DFT results

1. gas-phase dissociative electron attachment e⁻ + ZnEt(OMe) → Zn(OMe) + C2H5⁻: ωB97M-V//ωB97X-D3(BJ) (remark: not checked against measurements) thermochemical threshold at 0 K 3.21 eV
2. PBr2 + O channel of gas-phase POBr2 dissociation: r2SCAN-D4//ωB97X-D3(BJ) (remark: not checked against measurements) 0 K bond dissociation energy 5.02 eV